{"compound": "P on Si's site with added H near the interface of pseudomorphic Si0.5Ge0.5 on Si(001)", "system": "3.4 Å on the silicon side of interface no. 1", "method": "HSE06", "remark": "one site in one model; the passivant doesn't stay bonded at the defect; its depth differs with its charge", "net spin moment, q = 0 [μB]": 0.00}
{"compound": "interstitial B near the interface of amorphous Al2O3 on amorphous InGa3Zn2O8", "system": "1.4 Å into the amorphous InGa3Zn2O8 from interface 2, bonded to 4 O at charge +3, bonded to 1 Ga + 2 O at charge +1", "method": "HSE06", "remark": "one site in one model; its depth differs with its charge", "net spin moment, q = +3 [μB]": 0.00, "nearest-neighbor distance of the B atom, to O, charge state +3 [angstrom]": 1.463, "IAO charge of the B atom, charge state +3 [e]": 0.61}
{"compound": "extra Cl atom at the dangling bond of a Si atom bound to three C atoms in the vicinity of the Al2O3/4H-SiC(0001) interface", "system": "d = 0.9 Å into 4H-SiC, interface 1: Al2O3/Si-face 4H-SiC(0001)", "method": "HSE06", "remark": "one site in one model", "net spin moment, q = 0 [μB]": 0.00, "nearest-neighbor distance of the Cl atom, to Si, charge state 0 [angstrom]": 2.020, "IAO charge of the Cl atom, charge state 0 [e]": -0.11}
{"compound": "near-interfacial V_O defect with one F atom added, a-HfO2 on a-SiO2", "system": "at a depth of 1.5 Å in amorphous SiO2 from interface 1", "method": "HSE06", "remark": "one site in one model", "net spin moment, q = +1 [μB]": 0.00, "nearest-neighbor distance of the F atom, to Si, charge state +1 [angstrom]": 1.636, "IAO charge of the F atom, charge state +1 [e]": -0.48}
{"compound": "V_O near the interface of an amorphous Al2O3 layer on bixbyite In2O3(001)", "system": "a-Al2O3 side, 3.1 Å from interface 2, site with 3 Al nearest neighbors", "method": "HSE06", "remark": "one site in one model", "net spin moment, q = +1 [μB]": 1, "minimum aluminum–aluminum separation across the vacancy in the +1 charge state [angstrom]": 3.77, "Hirshfeld spin population of the most spin-polarized atom, Al, charge state +1 [μB]": 0.47}
{"compound": "O vacancy with 2 H atoms added near the interface between Al2O3 and GaN(0001)", "system": "GaN(0001)/a-Al2O3, Ga face, interface 1, distance 1.1 Å into a-Al2O3", "method": "HSE06", "remark": "one site in one model", "net spin moment, q = +1 [μB]": 1, "Hirshfeld spin population of the most spin-polarized atom, Ga, charge state +1 [μB]": 0.42}
{"compound": "Al dangling bond backed by three N, with the Al replaced by Mg, near the Si3N4/polar Al0.25Ga0.75N interfaces", "system": "depth 0.7 Å in Al0.25Ga0.75N from interface 1 between metal-polar (0001) Al0.25Ga0.75N and Si3N4", "method": "HSE06", "remark": "one site in one model", "net spin moment, q = -1 [μB]": 1, "nearest-neighbor distance of the Mg atom, to N, charge state -1 [angstrom]": 2.042, "IAO charge of the Mg atom, charge state -1 [e]": 1.44, "Hirshfeld spin population of the most spin-polarized atom, Mg, charge state -1 [μB]": 0.23}
{"compound": "Ga_As near the interface of pseudomorphic Al0.25Ga0.75As on GaAs(001)", "system": "0.9-Å depth into GaAs relative to interface 1, bonded to 4 Ga atoms", "method": "HSE06", "remark": "one site in one model", "net spin moment, q = +1 [μB]": 1, "nearest-neighbour distance of the Ga atom (Ga–Ga), q = +1 [angstrom]": 2.422, "IAO charge of the Ga atom, charge state +1 [e]": -0.02, "Hirshfeld spin population of the most spin-polarized atom, Ga, charge state +1 [μB]": 0.23}
{"compound": "oxygen vacancy close to the interface between SiO2 and the polar faces of 4H-SiC (model 3)", "system": "interface 2, 4H-SiC (000-1) (C face)/amorphous SiO2, d = 4.4 Å into the SiO2, site bonded to 2 Si atoms", "method": "HSE06", "remark": "one site in one model", "net spin moment, q = +2 [μB]": 0.00, "minimum silicon–silicon separation across the vacancy in the +2 charge state [angstrom]": 4.07}
{"compound": "silver interstitial near the heterointerface of an amorphous Al2O3 film on amorphous InGaZn4O7", "system": "on the amorphous InGaZn4O7 side of interface 1 at 0.1 Å, 4 O neighbours in the +3 state and 4 O + 1 Zn in the +1 state", "method": "HSE06", "remark": "one site in one model; its depth differs with its charge", "net spin moment, q = +3 [μB]": 0.00, "nearest-neighbor distance of the Ag atom, to O, charge state +3 [angstrom]": 1.905, "IAO charge of the Ag atom, charge state +3 [e]": 1.32}
{"compound": "a Ge dangling bond (backed by three Ge) with As in place of the Ge near the interface of GeO2 on Ge(001)", "system": "1.4 Å into the Ge from interface 2", "method": "HSE06", "remark": "one site in one model", "net spin moment, q = 0 [μB]": 0.00, "nearest-neighbor distance of the As atom, to Ge, charge state 0 [angstrom]": 2.494, "IAO charge of the As atom, charge state 0 [e]": 0.01}
{"compound": "vacant O site near the interface of SiO2 on the (001) surface of Si0.5Ge0.5 strained to Si", "system": "a-SiO2 side, 5.6 Å from interface 1, site with 2 Si nearest neighbors", "method": "HSE06", "remark": "one site in one model", "net spin moment, q = 0 [μB]": 0.00, "minimum silicon–silicon separation across the vacancy in the 0 charge state [angstrom]": 2.52}